First-principles data

Formula & Symmetry & System & Theory & Remark & E$_{form}$ [eV per atom] \\
\hline
Hf$_2$TaNbC$_4$ & Imma & Imma-ordered, unlike-pair fraction 62% & PBE & - & -0.85 \\
HfW5N6 & C2/m & - & PBE & - & -0.21 \\
Fe2AsBr & R-3m, no. 166 & - & PET-OMat-S (machine-learned potential) & - & 0.12 \\
Ba$_3$VO$_5$ & I4/mcm & - & r2SCAN & - & -2.95 \\
TaVN$_2$ & Cm & - & PBE & doubtful: it includes the strain energy of another functional's geometry & -0.78 \\
CoPt$_2$Si$_6$ & I4/mmm & - & revPBE & - & -0.41 \\
Ni$_{12}$HgAl$_3$ & P4/mmm & - & PBE & - & -0.27 \\
InAlSb$_2$ & P3m1 & - & PET-OMat-S (machine-learned potential) & - & -0.11 \\